{"compound": "bare 2×2-reconstructed Si(111) containing adatoms and rest atoms, following fluorine adsorption to 7.8 × 10¹⁴ cm⁻²", "system": "removal of one surface atom as SiF2(g), in-plane supercell area: 1.53 nm2", "method": "rev-vdW-DF2//r2SCAN+rVV10", "remark": "not checked against measurements; a rebuilt layer, which a real surface needn't reach; an upper bound", "removal energy at the easiest site found, with any ligands taken from the surface [eV]": 1.98}
{"compound": "GaN(10-10) with NH2 singly capping each uppermost Ga and H singly capping each uppermost N, at an adsorbed HCl loading of 4.1 per nm²", "system": "removal of one surface atom as NH3(g), in-plane supercell area: 0.99 nm2", "method": "HSE06//r2SCAN+rVV10", "remark": "not checked against measurements; an upper bound", "removal energy at the easiest site found, with any ligands taken from the surface [eV]": 0.75}
{"compound": "hydroxylated α-Al2O3(1-102), with 4.1 terminal OH and 4.1 bridging OH per nm², after adsorbing 3.3 HCl per nm²", "system": "removal of one surface atom as AlCl3(g), in-plane supercell area: 1.22 nm2", "method": "r2SCAN+rVV10", "remark": "not checked against measurements; an upper bound; the starting surface has a lower form", "removal energy at the easiest site found, with any ligands taken from the surface [eV]": 6.05}
{"compound": "Ge(100)-(2×1)-H with H–Ge–Ge–H dimers, after uptake of 18.8 O per nm²", "system": "removal of one surface atom as Ge(g), in-plane supercell area: 1.28 nm2", "method": "RPBE//r2SCAN+rVV10", "remark": "not checked against measurements; a rebuilt layer, which a real surface needn't reach; an upper bound", "removal energy at the easiest site found, with any ligands taken from the surface [eV]": 4.89}
{"compound": "F-adsorbed ZrN(100) (θ = 9.5 F/nm², initially adsorbate-free surface)", "system": "removal of one surface atom as NF3(g), in-plane supercell area: 0.84 nm2", "method": "rev-vdW-DF2//r2SCAN+rVV10", "remark": "not checked against measurements; a rebuilt layer, which a real surface needn't reach; an upper bound", "removal energy at the easiest site found, with any ligands taken from the surface [eV]": 15.32}
{"compound": "initially bare tetragonal SrTiO3(001), SrO-ended, after adsorbing 2.5 HBr per nm²", "system": "removal of one surface atom as H2O(g), 1.21 nm² cell", "method": "r2SCAN+rVV10", "remark": "not checked against measurements; an upper bound", "removal energy at the easiest site found, with any ligands taken from the surface [eV]": 1.34}
{"compound": "initially bare amorphous InGaZnO4, after adsorbing 12.0 HCl per nm²", "system": "removal of one surface atom as ZnCl2(g), 1.16 nm² cell", "method": "RPBE//r2SCAN+rVV10", "remark": "not checked against measurements; a rebuilt layer, which a real surface needn't reach; an upper bound; one patch of a glass that a learned potential made", "removal energy at the easiest site found, with any ligands taken from the surface [eV]": 1.05}
{"compound": "AlN (10-10) slab with every top Al bonded to one NH2 and every top N to one H, after swapping 4.3 NH2/nm² for Br", "system": "removal of one surface atom as AlBr3(g), in-plane supercell area: 0.93 nm2", "method": "RPBE//r2SCAN+rVV10", "remark": "not checked against measurements; an upper bound", "removal energy at the easiest site found, with any ligands taken from the surface [eV]": 7.70}